Simulation summary

PET-OMat-S (machine-learned potential) predicts that Al1 Cu1 Fe1 Ti1 (110) (space group F$\bar{4}$3m) (d$_{slab}$ = 12.4 Å) has a surface energy σ of 1.81 J/m2.
PET-OMat-S (machine-learned potential) gives the (100) surface of Cu2GeSeTe2 (space group Imm2) (8.5 Å film) a surface energy σ of 0.29 J/m2.
PBEsol gives the (010) surface of In3GaNAs3 (space group Cm) (4.0 Å film) a surface energy σ of 0.40 J/m2.
PBEsol predicts that Ag1 Cu3 (110) (space group P4/mmm) (d$_{slab}$ = 3.8 Å) has a surface energy σ of 1.53 J/m2.
PET-OMat-S (machine-learned potential) predicts that the (001) facet of PdPS (palladium phosphide sulfide) (space group P2$_{1}$3) (d$_{slab}$ = 5.8 Å) has a surface energy σ of 0.35 J/m2.
vdW-DF2 predicts that Ag2 Cu5 (101) (space group I4/mmm) (d$_{slab}$ = 8.2 Å) (remark: doubtful: it includes the strain energy of another functional's geometry) has a surface energy σ of 0.82 J/m2.
MS-PBEl gives the (100) surface of NiBi (space group Cmcm) (3.7 Å film) (remark: doubtful: it includes the strain energy of another functional's geometry) a surface energy σ of 0.53 J/m2.
r2SCAN+D3(BJ) gives Sn1 Ti3 (100) (space group I4/mmm) (d$_{slab}$ = 8.0 Å) a surface energy σ of 2.09 J/m2.
PET-OMAD-S (machine-learned potential) gives Pd7 Ti3 (100) (space group C2/m) (d$_{slab}$ = 20.6 Å) a surface energy σ of 2.01 J/m2.
vdW-DF2 gives Au6 Si1 Sr1 (10$\bar{1}$0) (space group R$\bar{3}$m) (d$_{slab}$ = 9.7 Å) (remark: doubtful: it includes the strain energy of another functional's geometry) a surface energy σ of 0.56 J/m2.
r2SCAN gives the (0001) surface of NbMo6 (space group R-3m) (12.7 Å film) a surface energy σ of 3.40 J/m2.
MACE-MPA-0 (machine-learned potential) predicts that Cd5 Mg1 Te6 (010) (space group Cm) (d$_{slab}$ = 6.9 Å) has a surface energy σ of 0.18 J/m2.
MACE-MPA-0 (machine-learned potential) predicts that the (100) surface of Cs2YbCl4 (space group I4/mmm) (5.3 Å film) has a surface energy σ of 0.20 J/m2.
SevenNet-0 (machine-learned potential) predicts that the (10-10) surface of Hf2Pd3In (space group P-3m1) (4.0 Å film) has a surface energy σ of 1.39 J/m2.
r2SCAN predicts that the (100) surface of MnFeHfSi2 (space group I-4m2) (5.5 Å film) (remark: doubtful: it includes the strain energy of another functional's geometry) has a surface energy σ of 2.44 J/m2.
HSE06 gives Mg3 Pd2 Pt1 (110) (space group P4/mmm) (d$_{slab}$ = 12.7 Å) (remark: doubtful: it includes the strain energy of another functional's geometry) a surface energy σ of 1.33 J/m2.